DFT results

compound, symmetry, case, functional, remark, result
"amorphous Si2N2O surface terminated with 1.7 NH2, 3.4 OH and 3.4 NH groups per nm²", -, "reaction O-H* + BCl3 → O-BCl2* + HCl, supercell area of 1.18 nm²", rev-vdW-DF2//r2SCAN+rVV10, not checked against measurements; its edge-sharing tetrahedra may be unusually reactive; one patch of a glass that a learned potential made; the adsorbed by-product has given its proton to another atom; the slab has a lower form, reaction energy from the separated reactants to the adsorbed products -1.42 eV; product desorption energy 0.67 eV
neutral P atom interacting with a neutral Ti atom in vacuum, -, "collision: head-on, energy: CM frame, electronic state: lowest found", scalar-relativistic PBE0, not checked against measurements, apsis of the collision at 1000 eV 0.4469 Å; apsis of the collision at 3000 eV 0.2918 Å
a shorted capacitor of polar (Pca21) Hf0.5Zr0.5O2 (001) between Mo-ended MoN(0001) electrodes, -, "8 cation planes thick, ordered alloy, NiAs-type MoN strained to fit the film, abrupt single-domain model, polarization counted from cubic fluorite", LDA on r2SCAN+rVV10 geometries, the same calculation in HSE06 missed its lab check; the electrode is strained by up to 8.1%, electron barrier height for polarization directed away from the interface 1.05 eV; electron injection barrier at the electrode to which the polarization points 1.76 eV; hole Schottky barrier height with polarization pointing away from the interface 2.94 eV; hole Schottky barrier height with polarization pointing toward the interface 2.24 eV
"H-covered Si(001)-2×1, strained by +3.0% in its plane", -, "neutral Ge atom on Si's site, 2.51 nm² cell", r2SCAN+rVV10, -, mean Ge-host bond distance (Ge in the 6th atomic layer) 2.42 Å; mean length of the Ge atom's bonds to the host (in the ninth atomic layer) 2.42 Å
bare TiN(100), -, "reaction GaMe3 → C3H8Ga* + H* (by C-H scission, with the H going to the surface's N; GaMe3 = trimethylgallium), 1.16 nm² cell", r2SCAN+rVV10, not checked against measurements, reaction energy from the separated reactants to the adsorbed products -0.26 eV
"amorphous SiO2 dried to 1.4 free OH per nm², with strained Si atoms exposed", -, "butanethiol adsorbed, supercell area of 1.45 nm²", rev-vdW-DF2//r2SCAN+rVV10, not checked against measurements; one patch of a glass that a learned potential made; the slab has a lower form, molecular adsorption energy (negative if bound) -1.13 eV
Si–N bond cleavage by aqueous HF2⁻ in the silicon nitride cluster model Si(NH2)2F-NHSiH3, -, "associative attack at 1 molar etchant, with 4 more water molecules included explicitly", r2SCAN-D4/SMD//B3LYP-D4, this method missed its lab check, "free energy of the pre-reaction complex with respect to the isolated reactants at 25 °C 14.1 kJ mol⁻¹; ΔG‡(TS1) vs. separated reactants (Si–F formation + H transfer, 25 °C) 31.8 kJ mol⁻¹; ΔG for forming the first intermediate, an adduct, from the separate reactants at 25 °C -7.1 kJ mol⁻¹; free energy of the hydrogen-transfer transition state TS2 with respect to the isolated reactants at 25 °C -4.1 kJ mol⁻¹; ΔG of the second intermediate vs. separated reactants (adduct, 25 °C) -38.7 kJ mol⁻¹; G(TS3, Si-F forming) − G(separated reactants) at 25 °C 10.6 kJ mol⁻¹"
gas-phase dissociative ionization e⁻ + ZnMe(NSi2H6) → Zn(NSi2H6) + CH3⁺ + 2 e⁻, -, -, PBE0-D3(BJ)//ωB97X-D3(BJ), not checked against measurements, thermochemical reaction threshold ΔE(0 K) 13.15 eV
a-InZnO (In:Zn = 1:3), -, "Zn atom (bonded to 5 O; 3.46 Å from the defect) at interstitial H (charge -1; as H on metal; nearest metals Zn at 1.7 Å, Zn at 1.8 Å, Zn at 2.5 Å, Zn at 2.6 Å and Zn at 3.0 Å)", HSE06 on r2SCAN geometries, such values missed their lab check; a learned potential made the glass; usually not the lowest form at this charge; includes a lasting rearrangement of the glass, ⁶⁷Zn quadrupolar coupling constant C_Q 28.9 MHz
amorphous In-Ga-Zn oxide (In:Ga:Zn = 5:1:3), -, "In atom (bonded to 4 O; to 5 O without the defect; 2.53 Å from the defect) at an O vacancy (charge 0; the missing O was bonded to 4 In; nearest metals In at 1.8 Å, In at 2.2 Å, In at 2.3 Å, In at 2.5 Å and In at 3.7 Å)", DFT-r2SCAN, not checked against measurements; a learned potential made the glass; with the core hole its sign may differ, "initial-state In 1s binding energy relative to the average for indium in the defect-free film 0.60 eV; In 1s binding energy shift without final-state effects, relative to the same atom in the absence of the defect 0.31 eV"
nitrogen incorporated in place of oxygen in an amorphous Ga-Zn-O network (Ga-to-Zn ratio of 2 to 1), -, "charge +1, as N bonded to an O, with O bonded to Ga at 1.88 Å, Ga at 2.15 Å, and N bonded to Ga at 1.91 Å, Zn at 2.01 Å, Ga at 2.05 Å", DFT-r2SCAN, a learned potential made the glass, R_O-N 1.541 Å; harmonic wavenumber of the highest localised defect vibration (host immobilised) 752 cm-1; Bader partial charge on that oxygen -0.92 e; Bader partial charge on that nitrogen -0.91 e
SnHBr2⁺ formation from gas-phase SnHBr3 (e⁻ + SnHBr3 → SnHBr2⁺ + Br + 2e⁻), -, -, ωB97M-V//ωB97X-D3(BJ), not checked against measurements, thermochemical reaction threshold ΔE(0 K) 11.04 eV
a free-standing (111) film of 5 cation layers cut from polar orthorhombic (Pca21) Hf0.5Zr0.5O2, -, "polar axis c, Hf and Zr in alternate planes, with 3 NH3 taken up on each face per 45 Å² cell", r2SCAN+rVV10, not checked against measurements, "eff. coordination no., cation layer 1 from the positive-polarization side 6.3; eff. coordination no., cation layer 2 from the positive-polarization side 6.7; eff. coordination no., cation layer 3 from the positive-polarization side 6.6; eff. coordination no., cation layer 4 from the positive-polarization side 6.6; eff. coordination no., cation layer 5 from the positive-polarization side 6.5"
[Ga(C2H3O2)(H2O)5]²⁺ + C2H3O2⁻ = [Ga(C2H3O2)2(H2O)4]⁺ + H2O (aqueous), -, "ligand, in any protonation state: acetate", ωB97M-V/SMD//B3LYP-D4 with 12 explicit outer waters plus a DLPNO-CCSD(T) correction found without them, the same calculation in ωB97M-V/SMD missed its lab check; the method's mean absolute error on like measurements is 2.3 log units; a structure keeps a stray imaginary mode, base-10 logarithm of the binding constant K at 25 °C 4.2
GaN, -, "Rh_{i}, total spin moment of 0 μB in the +3 charge state and 1 μB in the +2 charge state", HISS, -, generalised configuration coordinate offset ΔQ between the +3 and +2 charge states 2.10 amu^½ Å; peak atomic displacement for the +3/+2 charge-state pair 0.18 Å
a-InZnO (In:Zn = 5:1), -, "O atom (bonded to 1 In and 3 Zn; 3.57 Å from the defect) at an O vacancy (charge 0; the missing O was bonded to 1 In and 2 Zn; nearest metals In at 1.7 Å, Zn at 1.7 Å, Zn at 2.6 Å, In at 3.5 Å and In at 3.6 Å)", LAK on r2SCAN geometries, such values missed their lab check; a learned potential made the glass, NQCC C_Q for ¹⁷O -3.01 MHz
glassy InGaZnO4, -, "In atom (bonded to 4 O and 1 H; to 5 O without the defect; 1.88 Å from the defect) at an O vacancy holding one H (charge +1; as H on metal; the missing O was bonded to 2 In and 1 Zn; nearest metals In at 2.1 Å, In at 2.1 Å, Zn at 2.3 Å, Ga at 2.9 Å and Zn at 3.1 Å)", HSE06 on r2SCAN geometries, "such values missed their lab check, which had only other elements; a learned potential made the glass; the structure isn't a minimum in HSE06", C_Q(¹¹⁵In) 298 MHz
a-SiCN:H with 21 at.% H (modeled as Si46N32C26H28), -, "one N2 molecule, at the diffusion bottleneck of one model cell, within a ring of 11 silicon, 5 carbon and 6 nitrogen atoms, centred 1.77 Å from the nearest atom of the undistorted glass, with a closest contact of 2.08 Å between N and H", r2SCAN on r2SCAN+rVV10 geometries, "not checked against measurements; the glass is a bond-switching model; for the intact gas, which may also react with the glass; the top is approximate, as no saddle converged", "permeation barrier (highest point on the lowest-barrier path through the glass, relative to the free gas) 0.91 eV"
gaseous Al(OAc)3⁺, -, "doublet, rearranged, cation of: tris(acetato)aluminium", ωB97X-D3(BJ), -, ZPVE 4.249 eV
neutral Cl atom interacting with a neutral Tc atom in vacuum, -, "zero of energy at infinitely separated atoms, lowest electronic state obtained", scalar-relativistic MP2, not checked against measurements, interaction energy at a separation of 1.3 Å 26.26 eV; interaction energy at a separation of 1.4 Å 15.89 eV; interaction energy at a separation of 1.5 Å 9.141 eV; interaction energy at a separation of 1.6 Å 4.129 eV; interaction energy at a separation of 1.8 Å -1.063 eV
clean NiAl(110) surface after uptake of 8.7 H atoms/nm², -, cell area 0.92 nm², rev-vdW-DF2//r2SCAN+rVV10, r2SCAN+rVV10 missed its lab check on level shifts, E_vac − EF 4.44 eV; change in surface work function compared with the surface before modification -0.45 eV
TiO2 (rutile), -, "(101) film at 0% biaxial strain, space group P42/mnm, the ideal rutile cell's axes, single domain at 0 K and fixed strain", r2SCAN+rVV10 with PBEsol's Born charges and ε∞, this method missed its lab check; functionals disagree over twofold along one direction; undoped rutile TiO2 comes out much too soft, mean static relative permittivity 325; out-of-plane static dielectric constant 389; total (electronic + ionic) dielectric constant along a 267; static dielectric constant along b 269; static relative permittivity along the c axis 439
silylation channel of the gas-phase ZrF4 + Si2H6 reaction leading to Zr(SiH3)F3 + SiH3F, -, -, ωB97M-V//ωB97X-D3(BJ), not checked against measurements, reaction enthalpy ΔHr (298 K) 96.6 kJ mol⁻¹; reaction free energy ΔG at 100 °C and 1 bar 89.6 kJ mol⁻¹; reaction free energy ΔG at 200 °C and 1 bar 88.5 kJ mol⁻¹; reaction free energy ΔG at 300 °C and 1 bar 87.5 kJ mol⁻¹; reaction free energy ΔG at 400 °C and 1 bar 86.7 kJ mol⁻¹
the reaction CH2NH* → CH2N* + H* on Co(0001), -, -, harmonic transition-state theory on r2SCAN+rVV10//rev-vdW-DF2, the same calculation in rev-vdW-DF2 missed its lab check on barriers, log10 of the forward rate coefficient in s⁻¹ at 200 °C 5.0; log10 of the forward rate coefficient in s⁻¹ at 300 °C 6.5; log10 of the forward rate coefficient in s⁻¹ at 400 °C 7.5; base-10 logarithm of the per-site reverse rate constant in s⁻¹ at 300 °C and unit coverages 2.2; log10 of the fraction of gas-phase collisions with the surface that lead to reaction at 300 °C 0.0
CaRu2P2, "I4/mmm, tetragonal", cell and coordinates from the r²SCAN meta-GGA, HSE06 + Boltzmann transport with a constant mean free path, not checked against measurements, "Δρ⊥/ρ0 (orbital, averaged over three axes, Bλ = 100 T·nm) 0.34 %; Δρ⊥/ρ0 (orbital, averaged over three axes, Bλ = 1000 T·nm) 14 %; orbital LMR at B × MFP = 100 T nm (mean of three axes) 0.14 %; orbital LMR at B × MFP = 1000 T nm (mean of three axes) 5.6 %"
the Ru adatom on hcp Ru(0001), -, "in a larger cell of 150 sites, ideal cut", RPBE, the same calculation in r2SCAN missed its lab check, hopping barrier 0.63 eV
layered Ruddlesden-Popper perovskite Sr5Ti4O13, -, "(001) film clamped to the lattice of SrMoO3, space group Cmc21, the ideal Ruddlesden-Popper cell's axes a ≤ b", r2SCAN+rVV10, "not checked against measurements; the cell is polar, so this may be a frozen ferroelectric's response", formal-charge ionic polarization 16.0 μC/cm2
interstitial Li inside the layer in free-standing monolayer 2H-WSe2, -, -, rev-vdW-DF2, the same atoms are lower as another defect; not checked against measurements, binding energy of the free neutral atom to the sheet (positive if bound) -1.96 eV
gas-phase reaction CH3C(CH3)C(CH3)CH3 → CH3C(CH3)CCH3 + CH3, -, -, PBE0-D3(BJ), not checked against measurements, "heat of reaction, ΔH, at 298 K 393.7 kJ mol⁻¹; ΔS_rxn (298 K, 1 bar) 177 J/(mol K)"
Mo(110) slab with a p(2×1) array of O adatoms in threefold-coordinated hollows (½ monolayer), -, "Mo atom (in F4Mo; bonded to 4 F, and to 2 O of the surface) of reacted MoF6 (split into F4Mo (on Mo and O) and 2 × F (on Mo)), coverage 0.89 × 10¹⁴ cm⁻²", r2SCAN on r2SCAN+rVV10 geometries, other products may be lower, Bader atomic charge q(Mo) in the electronic ground state 2.58 e; atoms-in-molecules (AIM) charge on Mo with the core vacancy present and its charge counted 2.15 e; adsorbate's uptake of Bader electrons in response to core ionisation (overstates the charge transfer) 1.28
amorphous indium gallium zinc oxide with an atomic ratio of In:Ga:Zn = 2:1:1, -, "O atom (neighbours Ga at 1.84 Å (which has 3 O), In at 2.13 Å (6 O), In at 2.15 Å (6 O); 3.07 Å from the defect) at an O vacancy (charge 0; the missing O was bonded to 1 In, 1 Ga and 1 Zn; nearest metals Zn at 1.5 Å, Ga at 1.7 Å, In at 2.1 Å, Ga at 2.9 Å and Zn at 3.5 Å)", HSE06 ΔSCF on r2SCAN geometries, not checked against measurements; a learned potential made the glass, O 1s core-level binding energy shift relative to the O average in the defect-free film -0.28 eV
SnBr⁺ formation from gas-phase SnBrI (e⁻ + SnBrI → SnBr⁺ + I + 2e⁻), -, -, B2GP-PLYP-D3(BJ)//ωB97X-D3(BJ), not checked against measurements, thermochemical reaction threshold ΔE(0 K) 9.79 eV